When antipolar o-Hf0.5Zr0.5O2 (Pbca) doped with 3.12 cat.% Sc and with F on 1.56% of the anion sites (stress-free, one quasi-random Zr16Hf15ScO63F cell) is calculated with r²SCAN+rVV10, the effective coordination number (ECN) of O is 3.5, the average length of bonds to O is 2.138 angstrom, the effective coordination number (ECN) of F is 2.9 and the average length of bonds to F is 2.216 angstrom.
We ran HSE06 on r²SCAN geometries on an O atom (bonded to 3 In and 1 Zn; 3.20 Å from the defect) at an O vacancy with one H 4.2 Å away (charge -1; as H on metal; the missing O was bonded to 2 In, 1 Ga and 1 Zn; the metals nearest to the vacant site are In at 1.6 Å, In at 2.0 Å, Zn at 2.2 Å, Ga at 3.3 Å and Ga at 3.4 Å) in amorphous InGaZnO4 (remark: such values missed their lab check; a learned potential made the glass; metals trap two of the electrons, and in HSE06 such forms are almost never as stable as charge +1) and found that its ¹⁷O quadrupolar coupling constant C_Q is 1.49 MHz.
When the reaction Ru(C2H5)Cp(CO)2* → RuCp(CO)2* + C2H5* on Ru(0001) precovered with 5.0 C2H5 per nm² (1.59 nm² cell) is calculated with RPBE//rev-vdW-DF2 (remark: the layer rearranges into a higher form than its reference, and a lower one may exist; the search may have missed a lower arrangement of the layer; it binds differently on the clean surface), the TS energy shift, covered minus clean surface, gas-referenced is 2.98 eV.
We ran r²SCAN+rVV10 on tetragonal (P42/nmc) ZrO2 with Sc on 6.25% of the cation sites and W on 3.12% of the cation sites (stress-free, one quasi-random Zr29Sc2WO64 cell) and found that its effective coordination number (ECN) of Sc is 6.4, its average length of bonds to Sc is 2.162 angstrom, its effective coordination number (ECN) of Zr is 6.7, its average length of bonds to Zr is 2.154 angstrom, its effective coordination number (ECN) of W is 4.1 and its average length of bonds to W is 1.827 angstrom.
We ran r²SCAN+rVV10 on monoclinic (P21/c) HfO2 with Mg on 3.12% of the cation sites and Nb on 6.25% of the cation sites (stress-free, one quasi-random Hf29Nb2MgO64 cell) and found that its crystal density is 9.775 g/cm³ and its effective phonon frequency of the polar modes is 341 1/cm.
When the reaction Y* + 3 F* + Hacac(g) → YF2(acac)(g) + HF(g) at the added Y atom (originally bonded to 6 F) on YF3(010) with one added YF3 unit (1.66 nm² cell) is calculated with ωB97M-V//r²SCAN+rVV10 (remark: r2SCAN+rVV10 missed its lab check on which materials etch), the total reaction energy per atom removed is 2.53 eV.
We ran B3LYP-D4/C-PCM on the second transition state in the aqueous cleavage of the Si-C bond of Si(OH)3-C6H5 (a cluster model of a low-k film, as made or after a plasma) by HF2⁻ (3 further explicit waters, etchant at 1 mol/L, associative path; at this point: Si-C breaks and H transfer) and found that its interatomic distance r(Si-C) for the bond to the departing group is 2.159 angstrom and its magnitude of the unstable-mode frequency is 740 1/cm.
When the reaction H(surface) + 1/2 Cl2(g) → Cl(surface) + 1/2 H2(g) on H-covered 4H-SiC(0001) face (H:Si = 1:1 in the top layer) after 12.2 H per nm² are replaced by Cl (0.98 nm² cell) is calculated with RPBE//r²SCAN+rVV10 (remark: r2SCAN+rVV10 missed its lab check on metals; a rebuilt layer, which a real surface needn't reach; on the hexagonally stacked one of this polytype's two terraces), the mean energy of reaction for building up this coverage from zero is -0.91 eV.
When a substrate-free layer, 0.49 nm thick, parallel to the (111) plane of intermetallic ScAl (space group Pm-3m, #221) (5 atomic layers, both faces Al-terminated, 300 K, current along [10-1], by projection on atomic spheres) is calculated with DFT-r2SCAN (remark: partly reconstructed from the ideal cut; magnetic here, unlike the bulk, perhaps spuriously; functionals differ widely on its moments), the ballistic conductance projected onto layer 1 from the top (Al), normalised to the total is 6.7 %, the ballistic conductance projected onto layer 2 from the top (Sc), normalised to the total is 41.6 % and the ballistic conductance projected onto layer 3 from the top (Al), normalised to the total is 3.4 %.
When the reaction O-H* + CoCp(CO)2 → O-Co(CO)2* + CpH (first ligand exchange) on alpha-cristobalite SiO2 (101) surface, single silanol coverage 4.9 /nm² (1.63 nm² cell) is calculated with RPBE//r²SCAN+rVV10 (remark: not checked against measurements), the reactant adsorption energy (negative if bound) is 0.04 eV, the energy change on going from the separated reactants to the separated products is 1.91 eV, the energy of the separated products relative to the separated reactants, at the best site found is 1.45 eV, the energy change from separated reactants to products still adsorbed on the surface is 1.55 eV and the energy needed to release the adsorbed product into the gas phase is 0.36 eV.
When the ALD surface step H2O* + I* → HI* + OH* on Mo(321) with 6.3 nm⁻² of preadsorbed I (1.11 nm² cell) is calculated with RPBE//rev-vdW-DF2, the E_a relative to separately adsorbed reactants is 1.57 eV and the TS energy shift, covered minus clean surface, gas-referenced is 1.90 eV.
When the reaction N-SiH2(NEt2)* + NH2 → N-SiH2(NH2)* + NEt2 (ligand's substitution by a radical; following N-H* + SiH2(NEt2)2 → N-SiH2(NEt2)* + HNEt2; the grafted Si is bonded to one NH of the surface) on β-Si3N4(0001) with 6.0 NH2 and 6.0 NH per nm² (1.50 nm² cell) is calculated with r²SCAN+rVV10, the Bader charge of the reacting Si atom at the transition state is 3.04 e.
When the reaction Ga(C2H5)3(g) + H* → Ga(C2H5)2* + C2H6(g) (exchange with a surface group; the molecule's C atom bonds to the surface group's H atom, and the rest of the molecule stays on the surface) at a surface Al atom on H-covered AlN(0001) surface (H on three top atoms in four, 1.00 nm² cell) is calculated with transition-state theory on r²SCAN+rVV10 (remark: not checked against measurements; a higher saddle may lie on the way; a lower path may exist; the saddle covers only a later part of the step), the log10 of the rate constant in s⁻¹ from an intermediate at 1100 °C is 6.1, the log10 of the rate constant in s⁻¹ from an intermediate at 1350 °C is 7.3 and the log10 of the rate constant in s⁻¹ from an intermediate at 1600 °C is 8.2.
When a surface Hf atom (bonded to 5 O, and to Cl of the adsorbate; 1.7 Å below the adsorbate-free surface's top heavy atom) beside reacted HCl (split into Cl (on Hf) and H (on O)) on bare amorphous HfO2 (coverage 0.84 per nm²) is calculated with HSE06 ΔSCF on r²SCAN+rVV10 geometries (remark: its lab check passed, but had no case like this; one small patch, and a learned potential made the glass; other products may be lower; less sure for a transition metal in a compound), the Hf 4f7/2 CLS relative to the substrate component is 0.31 eV.
When the etch step *AlF2 + HF(g) → *AlF2-F + H (on 1 O), where F is shared with Al (HF splitting its H-F bond; once the site has reacted with 2 HF) on clean (0001) facet of α-Al2O3 (1.37 nm² cell) is calculated with r²SCAN+rVV10, the length of the newly formed Al-F bond in the product is 1.99 angstrom.
When Cd_{Ga}–P_{N} in wurtzite gallium nitride (in its lowest form at each charge) is calculated with DD-r²SCAN (remark: not checked against measurements), the relaxation volume of the defect with charge 0 is 20.9 Å³, the dE_f/dε for biaxial strain in the (001) plane, tension positive, q = 0 is -366 meV/%, the lowest slope of formation energy vs. tensile strain among defect orientations, uniaxial stress along [100], charge 0 is -182 meV/% and the dE_f/dε for uniaxial stress ∥ [100] (ε > 0 in tension, q = 0, max. over orientations) is -94 meV/%.
When an O atom (bonded to 3 In and 1 Ga; 3.41 Å from the defect) at interstitial H (charge -1; as H on metal; nearest metals Ga at 1.7 Å, In at 1.9 Å, In at 2.3 Å, Zn at 3.2 Å and Ga at 3.5 Å) in amorphous In-Ga-Zn oxide (In:Ga:Zn = 3:1:2) is calculated with DFT-r2SCAN (remark: not checked against measurements; a learned potential made the glass; usually not the lowest form at this charge; without the cell's charged background, about 0.2 eV higher per unit of positive charge; with the core hole its sign may differ), the O 1s binding energy shift in the initial-state approximation, relative to the O mean in the pristine film is -0.35 eV and the initial-state O 1s core-level shift (CLS) from the same atom's binding energy in the pristine structure is 0.03 eV.
We ran DFT-PBEsol on sphalerite-structure Al0.75Sc0.25N:(Mg,Zr) with 2.08 at.% Mg and 2.08 at.% Zr relative to all cations (stress-free, one quasi-random Al34Sc12ZrMgN48 cell) (remark: not checked against measurements) and found that its unit-cell dimension a is 4.513 angstrom.
When the reaction SiH3Cl* → SiH2Cl* + H* on Si-terminated IrSi(011) (axes b < a < c) precovered with 19.1 Ir per nm² (1.57 nm² cell) is calculated with r²SCAN+rVV10//rev-vdW-DF2 (remark: the same calculation in rev-vdW-DF2 missed its lab check on clean surfaces' barriers; it may split as it lands; the saddle is mainly another motion than the bond's breaking), the reaction barrier measured from the adsorbed reactant is 0.13 eV.
When a Ga atom (bonded to 5 O at 1.84 to 2.06 Å) in amorphous phase of In-Ga-Zn-O with 2:3:1 cation stoichiometry (defect-free, quenched sample 6) is calculated with r²SCAN with semicore states (remark: such values missed their lab check; a learned potential made the glass), the ⁷¹Ga QCC (C_Q) is -19.2 MHz.
When an O atom (neighbours Ga at 1.85 Å (which has 4 O), Ga at 1.91 Å (5 O), Ga at 2.00 Å (5 O)) in amorphous Ga-Zn oxide (Ga:Zn = 5:1) (defect-free, quenched sample 4, 1 eV broadening, energy scale calibrated to ZnO's measured peak) is calculated with r²SCAN with half a core hole (remark: such values missed their lab check; a learned potential made the glass), the rising-edge energy at 0.25 Mb in the O K-edge absorption spectrum is 533.04 eV, the absorption-weighted mean photon energy ⟨E⟩ at the O K edge from 528 to 548 eV is 539.26 eV, the X-ray absorption peak energy E_p (O K edge, 1st of 4 peaks) is 535.1 eV, the O K-edge photoabsorption peak location (no. 2 of 4) is 536.7 eV, the position of the 3rd of 4 oxygen K-edge X-ray absorption peaks is 538.7 eV and the photon energy of the 4th of 4 absorption maxima at the oxygen K edge is 541.5 eV.
We ran DFT-r2SCAN on an In atom (bonded to 5 O; 3.81 Å from the defect) at an O vacancy (charge +2; the missing O was bonded to 1 In and 2 Ga; nearest metals Ga at 2.0 Å, Ga at 2.1 Å, In at 2.2 Å, Ga at 3.3 Å and Ga at 3.5 Å) in amorphous indium gallium oxide with an atomic In:Ga ratio of 1:2 (remark: such values missed their lab check, which had only other elements; a learned potential made the glass) and found that its ¹¹⁵In nuclear quadrupole coupling constant (C_Q) is -188 MHz and its quadrupolar asymmetry is 0.89.
We ran HSE06 on r²SCAN geometries on 3C-SiC (F-43m) with Be on 3.12% of the C sites (1.5×10²¹ cm⁻³) (periodic array of neutral dopants, at the undoped r2SCAN lattice, site symmetry -42m, no spin-orbit coupling) (remark: not checked against measurements; another form is close in energy, and other methods may prefer it; the valence band edge is ill-defined) and found that its computed center energy of the second-lowest majority-spin in-gap band relative to E_v is 0.67 eV, its computed E − E_V at the bottom of the second-lowest majority-spin in-gap impurity band is 0.46 eV, its computed top of the second-lowest in-gap impurity band (majority spin) vs. VBM is 0.79 eV, its filling fraction of the second-lowest in-gap impurity band in the majority-spin channel is 100 %, its fraction on the beryllium atom of the second-lowest majority-spin impurity band in the gap is 23 % and its contribution from atoms neighbouring the Be impurity to the second-lowest-lying majority-spin defect band in the gap is 25 %.
When an O atom (bonded to 2 In and 2 Zn; 3.14 Å from the defect) at an O vacancy (charge +2; the missing O was bonded to 2 In and 2 Zn; nearest metals In at 2.4 Å, In at 2.4 Å, Zn at 2.5 Å, Zn at 2.5 Å and Zn at 2.8 Å) in amorphous indium zinc oxide with an atomic In:Zn ratio of 1:2 is calculated with HSE06 on r²SCAN geometries (remark: such values missed their lab check; a learned potential made the glass; includes a lasting rearrangement of the glass), the ¹⁷O quadrupolar coupling constant C_Q is 2.93 MHz.